compound  space group  functional  result
CsTi2As2O  I4/mcm  r2SCAN meta-GGA  bulk modulus 54 GPa
Sr3Se2Br2  R-3m  r²SCAN+rVV10  formation energy -2.37 eV per atom
CdCl2-type nickel dioxide  -  r²SCAN+U  density 4.89 g/cm³
CsPt4Cd4 intermetallic  P4/mmm  r2SCAN meta-GGA  density 11.75 g/cm³; energy above competing phases 116 meV/atom; cohesive energy 3.33 eV/atom; states at Fermi level 0.31 per eV per atom